polar corundum GaFeO3; DFT-PBE (remark: not the ground state; doubtful: it includes the strain energy of another functional's geometry); Fe2O3–Ga2O3 mixing energy (R-3c endmembers as reference): 53.43 meV atom⁻¹